ωB97M-V/SMD//B3LYP-D4 run on aqueous peracetic acid–HF oxidation of the Si–H bond of SiH2(GeH3)–H as a molecular model of SiGe, 3 additional explicit waters, 1 M preassociated etchant, alternative (not the lowest) path, one-step oxidation (remark: this method missed its lab check) finished: Gibbs energy barrier at 25 °C (largest rise from the reactants or any minimum reached first) = 139.8 kJ/mol
ωB97M-V/SMD//B3LYP-D4 run on aqueous-phase Si–N bond breaking by H3PO4 in silicon nitride modeled by the SiF3-NHSiH3 cluster, no added explicit waters, c(etchant) = 1 mol dm⁻³, via an associative pathway (remark: this method missed its lab check; ωB97M-V's Si-N barriers are far below those from measured etch rates) finished: Gibbs energy barrier at 25 °C (largest rise from the reactants or any minimum reached first) = 35.9 kJ/mol, log10 of the Eyring rate per bond in s⁻¹ (25 °C, 1 mol/L of etchant) = 6.5
r2SCAN-D4/SMD//B3LYP-D4 run on the aqueous cleavage of the Si-Br bond of Si(SiH3)3-Br (a cluster model of silicon after a halogen's etch) by HF, 4 further explicit waters, etchant at 1 mol/L, associative path (remark: this method missed its lab check; rough, as its top isn't a saddle) finished: Gibbs energy barrier at 25 °C (largest rise from the reactants or any minimum reached first) = 33.2 kJ/mol, log10 of the Eyring rate per bond in s⁻¹ (25 °C, 1 mol/L of etchant) = 7.0
ωB97M-V/SMD//B3LYP-D4 run on the aqueous cleavage of the Zn-O bond of Zn(OH)(H2O)2-OZn(OH)(H2O)2 (a cluster model of an oxide of In, Ga, Zn or Sn, such as IGZO or ITO) by HBr, 3 further explicit waters, etchant at 1 mol/L, its parts already together, a path on which the metal first binds the new group (remark: this method missed its lab check; the metal has fewer neighbors than in many solids, so may react far more easily than its film; the metal may hold too few waters; ωB97M-V's barriers on metals are below measured ones; forms with a further bridge, which can be much lower, were left out) finished: Gibbs energy barrier at 25 °C (largest rise from the reactants or any minimum reached first) = 44.9 kJ/mol, log10 of the Eyring rate per bond in s⁻¹ (25 °C, 1 mol/L of preassociated etchant) = 4.9
ωB97M-V/C-PCM//B3LYP-D4 run on aqueous-phase reaction of OH⁻ with the hydrogen-terminated Si10 cage that cleaves the Si(OH)-Si bond at a corner representing the (111) surface, associative attack at 1 molar etchant, with 3 more water molecules included explicitly (remark: this method missed its lab check) finished: Gibbs energy barrier at 25 °C (largest rise from the reactants or any minimum reached first) = 57.6 kJ/mol, log10 of the Eyring rate per bond in s⁻¹ (25 °C, 1 mol/L of etchant) = 2.7
ωB97M-V/SMD//B3LYP-D4 run on the aqueous cleavage of the Si-N bond of Si(CH3)(NH2)2-NHSiH3 (a cluster model of SiCN) by water (helped by NH3), 3 further explicit waters, etchant at 1 mol/L, associative path (remark: this method missed its lab check; ωB97M-V's Si-N barriers are far below those from measured etch rates) finished: Gibbs energy barrier at 25 °C (largest rise from the reactants or any minimum reached first) = 80.6 kJ/mol, log10 of the Eyring rate per bond in s⁻¹ (25 °C, 1 mol/L of etchant) = -1.3, log10 of the second-order Eyring rate constant per bond in L mol⁻¹ s⁻¹ (25 °C, dilute limit) = -1.3
PBE0-D3(BJ)/SMD//B3LYP-D4 run on the aqueous cleavage of the Ge-Ge bond of GeH(GeH3)(OH)-GeH3 (a cluster model of germanium) by F⁻ with NH4⁺, 3 further explicit waters, etchant at 1 mol/L, its parts already together, an alternative to the lowest path found, direct path with no adduct (remark: this method missed its lab check; ωB97M-V's barriers for Ge and SiGe are far above those from measured etch rates) finished: Gibbs energy barrier at 25 °C (largest rise from the reactants or any minimum reached first) = 124.8 kJ/mol
DLPNO-CCSD(T)/CBS//B3LYP-D4 plus ωB97M-V/SMD solvation run on Si-C bond of SiF3-CH2F cleaved by water in aqueous solution (a cluster model of an as-made or plasma-treated low-k film), +3 explicit H2O, pure H2O, associative (remark: this method missed its lab check) finished: Gibbs energy barrier at 25 °C (largest rise from the reactants or any minimum reached first) = 145.4 kJ/mol, log10 of the Eyring rate per bond in s⁻¹ (25 °C, in pure water) = -12.7
DLPNO-CCSD(T)/CBS//B3LYP-D4 plus ωB97M-V/SMD solvation run on silicon cluster Si(SiH3)(OH)2-H: Si-H cleavage by aqueous HF with H3O⁺, associative mechanism, not the lowest pathway located, 3 additional explicit waters, preformed etchant complex at 1 mol/L (remark: this method missed its lab check) finished: Gibbs energy barrier at 25 °C (largest rise from the reactants or any minimum reached first) = 75.0 kJ/mol
ωB97M-V/SMD//B3LYP-D4 run on HF attack on an YF2(H2O)-OY(OH)2(H2O) cluster representing Y2O3 with Y–O bond rupture in aqueous medium, with 3 extra explicit water molecules and 1 M etchant, route where the new group first attaches to the metal (remark: this method missed its lab check; the metal has fewer neighbors than in many solids, so may react far more easily than its film; the metal may hold too few waters; ωB97M-V's barriers on metals are below measured ones; forms with a further bridge, which can be much lower, were left out) finished: Gibbs energy barrier at 25 °C (largest rise from the reactants or any minimum reached first) = 36.1 kJ/mol, log10 of the Eyring rate per bond in s⁻¹ (25 °C, 1 mol/L of etchant) = 6.5
PBE0-D3(BJ)/SMD//B3LYP-D4 run on the aqueous cleavage of the Ge-Si bond of GeH(OH)2-SiH3 (a cluster model of SiGe) by acid hydrolysis with H3O⁺, 3 further explicit waters, etchant at 1 mol/L, an alternative to the lowest path found, direct path with no adduct (remark: this method missed its lab check; probably too high, as the hydronium must stay beside the bond; ωB97M-V's barriers for Ge and SiGe are far above those from measured etch rates) finished: Gibbs energy barrier at 25 °C (largest rise from the reactants or any minimum reached first) = 210.7 kJ/mol
LC-ωPBE-D3(BJ)/SMD//B3LYP-D4 run on the aqueous oxidation of the Ge-Sn bond of Ge(OH)3-SnH3 (a cluster model of GeSn) by peracetic acid, 3 further explicit waters, etchant at 1 mol/L, an alternative to the lowest path found, multistep oxidation (remark: this method missed its lab check) finished: Gibbs energy barrier at 25 °C (largest rise from the reactants or any minimum reached first) = 133.2 kJ/mol
ωB97M-V/SMD//B3LYP-D4 run on the aqueous cleavage of the Ge-Si bond of Ge(OH)-Si at a corner of a ten-atom cage cut from silicon and capped with H, as on a (111) face, with Si elsewhere (a cluster model of SiGe) by F⁻, 3 further explicit waters, etchant at 1 mol/L, an alternative to the lowest path found, associative path (remark: this method missed its lab check; ωB97M-V's barriers for Ge and SiGe are far above those from measured etch rates) finished: Gibbs energy barrier at 25 °C (largest rise from the reactants or any minimum reached first) = 152.5 kJ/mol
r2SCAN-D4/SMD//B3LYP-D4 run on NH3-assisted hydrolysis of the Si–O bond in the SiO2 cluster model Si(OSiH3)(OH)F-OSiH3 in aqueous solution, associative attack at 1 molar etchant, with 3 more water molecules included explicitly (remark: this method missed its lab check) finished: Gibbs energy barrier at 25 °C (largest rise from the reactants or any minimum reached first) = 45.0 kJ/mol, log10 of the Eyring rate per bond in s⁻¹ (25 °C, 1 mol/L of etchant) = 4.9
ωB97M-V/C-PCM//B3LYP-D4 run on aqueous oxidation of the Ge-Si bond of GeH2-Si on an edge of a ten-atom cage cut from silicon and capped with H, as on a (100) face, with Si elsewhere (a cluster model of SiGe) by H2O2, +3 explicit H2O, 1 M etchant, 1-step oxidation, alternative to the lowest route found (remark: this method missed its lab check; ωB97M-V's barriers for Ge and SiGe are far above those from measured etch rates) finished: Gibbs energy barrier at 25 °C (largest rise from the reactants or any minimum reached first) = 160.3 kJ/mol
ωB97M-V/SMD//B3LYP-D4 run on H2O2/HF oxidation of the Ge-H bond in the SiGe cluster model GeH(SiH3)2-H, in water, 3 extra waters included explicitly, relative to the preassociated etchant at 1 M, single-step oxidation path (remark: this method missed its lab check; B3LYP-D4 and ωB97M-V disagree, so the saddle may be misplaced; probably too high, as this functional overestimates saddles with a long O-O bond; ωB97M-V's barriers for Ge and SiGe are far above those from measured etch rates) finished: Gibbs energy barrier at 25 °C (largest rise from the reactants or any minimum reached first) = 148.4 kJ/mol, log10 of the Eyring rate per bond in s⁻¹ (25 °C, 1 mol/L of preassociated etchant) = -13.2
r2SCAN-D4/SMD//B3LYP-D4 run on Zr-O bond-breaking step in the wet etch of Zr(OSiH3)2(OH)-OSiH3 (cluster model of Zr silicate) by aqueous HF with H3O⁺, microsolvated by 3 additional waters, etchant at 1 mol L⁻¹ with its components already associated, alternative to the lowest-energy path found, new group first adds to the metal (remark: this method missed its lab check; the metal has fewer neighbors than in many solids, so may react far more easily than its film; the metal may hold too few waters; ωB97M-V's barriers on metals are below measured ones; forms with a further bridge, which can be much lower, were left out) finished: Gibbs energy barrier at 25 °C (largest rise from the reactants or any minimum reached first) = 29.7 kJ/mol
r2SCAN-D4/SMD//B3LYP-D4 run on H3PO4 attack on a WO2(OH)-OWO2OH cluster representing WO3 with W–O bond rupture in aqueous medium, 1 further explicit water, etchant at 1 mol/L, an alternative to the lowest path found, a path on which the metal first binds the new group (remark: this method missed its lab check; the metal has fewer neighbors than in many solids, so may react far more easily than its film; the metal may hold too few waters; ωB97M-V's barriers on metals are below measured ones; forms with a further bridge, which can be much lower, were left out) finished: Gibbs energy barrier at 25 °C (largest rise from the reactants or any minimum reached first) = 47.8 kJ/mol
ωB97M-V/C-PCM//B3LYP-D4 run on neutral aqueous hydrolysis of SiH2(GeH3)–GeH3 (a cluster mimicking SiGe) at the Si–Ge bond, +6 explicit H2O, pure H2O, associative (remark: this method missed its lab check; ωB97M-V's barriers for Ge and SiGe are far above those from measured etch rates) finished: Gibbs energy barrier at 25 °C (largest rise from the reactants or any minimum reached first) = 112.9 kJ/mol, log10 of the Eyring rate per bond in s⁻¹ (25 °C, in pure water) = -7.0
ωB97M-V/SMD//B3LYP-D4 run on Ge–Si bond cleavage in GeH2(OH)-SiH3 (SiGe cluster model) by OH⁻ and N(CH3)4⁺ in aqueous solution, 3 additional explicit water molecules, 1 M preassociated etchant, direct pathway without an adduct, not the lowest pathway found (remark: this method missed its lab check; ωB97M-V's barriers for Ge and SiGe are far above those from measured etch rates) finished: Gibbs energy barrier at 25 °C (largest rise from the reactants or any minimum reached first) = 84.4 kJ/mol
r2SCAN-D4/SMD//B3LYP-D4 run on the aqueous cleavage of the Si-N bond of SiF3-NHSi(CH3)3 (a cluster model of SiCN) by HF, 3 further explicit waters, etchant at 1 mol/L, associative path (remark: this method missed its lab check; ωB97M-V's Si-N barriers are far below those from measured etch rates) finished: Gibbs energy barrier at 25 °C (largest rise from the reactants or any minimum reached first) = 62.1 kJ/mol, log10 of the Eyring rate per bond in s⁻¹ (25 °C, 1 mol/L of etchant) = 1.9
PBE0-D3(BJ)/SMD//B3LYP-D4 run on the aqueous oxidation of the Si-Si bond of SiHF-Si on an edge of a ten-atom cage cut from silicon and capped with H, as on a (100) face (a cluster model of silicon) by peracetic acid with HF, 3 further explicit waters, etchant at 1 mol/L, its parts already together, multistep oxidation (remark: this method missed its lab check) finished: Gibbs energy barrier at 25 °C (largest rise from the reactants or any minimum reached first) = 65.6 kJ/mol, log10 of the Eyring rate per bond in s⁻¹ (25 °C, 1 mol/L of preassociated etchant) = 1.3
LC-ωPBE-D3(BJ)/SMD//B3LYP-D4 run on wet chemical oxidation of the Ge-Sn bond in GeSn (cluster model GeF3-SnH3) by HO2⁻ in water, 3 further explicit waters, etchant at 1 mol/L, a second alternative to the lowest path found, multistep oxidation (remark: this method missed its lab check; rough, as a constrained structure stands in for a saddle) finished: Gibbs energy barrier at 25 °C (largest rise from the reactants or any minimum reached first) = 106.1 kJ/mol
DLPNO-CCSD(T)/CBS//B3LYP-D4 plus ωB97M-V/SMD solvation run on HO2⁻ cleavage of the Si–N bond in Si(NH2)(OH)2–NH2 (Si3N4 cluster model) in aqueous solution, without O–O bond scission, associative attack at 1 molar etchant, with 3 more water molecules included explicitly (remark: this method missed its lab check; ωB97M-V's Si-N barriers are far below those from measured etch rates) finished: Gibbs energy barrier at 25 °C (largest rise from the reactants or any minimum reached first) = 33.8 kJ/mol, log10 of the Eyring rate per bond in s⁻¹ (25 °C, 1 mol/L of etchant) = 6.9